At the LAK on r²SCAN geometries level, an O atom (bonded to 1 In, 1 Ga and 1 Zn; 2.69 Å from the defect) at an O vacancy holding one H (charge -1; as H on metal; the missing O was bonded to 2 In, 1 Ga and 1 Zn; nearest metals Ga at 1.8 Å, Zn at 1.9 Å, In at 2.3 Å, In at 3.5 Å and In at 3.6 Å) in a-InGaZnO4 cooled at a rate of 270 × 10¹² K/s (remark: such values missed their lab check; a learned potential made the glass; metals trap two of the electrons, and in HSE06 such forms are almost never as stable as charge +1; includes a lasting rearrangement of the glass) shows a C_Q (e²qQ/h) of ¹⁷O of 2.24 MHz.